DFT results

At the GGA-PBEsol level, CuGa3P2S2 [P-4m2] (remark: without LO-TO splitting) shows a top zone-centre optical mode of 383 cm^-1.
According to HSE, CuGa2AsS2 [I-4m2] (remark: doubtful: two programs disagree under PBEsol) has a longest S–X distance (X = first-shell neighbor) of 2.340 Å.